Calculated properties

With r2SCAN on r2SCAN+rVV10 geometries, we obtain for bulk cubic P-43m HfO2 (remark: not checked against measurements) an energy relative to the bulk monoclinic (P21/c) phase of 176.4 meV per cation.